Task: estimate the HSE06 result for O25 Si6 Sr4 Y6 (space group P-6, hexagonal).
Answer: calculated energy band gap 5.09 eV

Q: What does HSE06 give for Sn1 Sr1 Te2 (space group P4/mmm, tetragonal)?
A: The calculated energy band gap is 0.77 eV.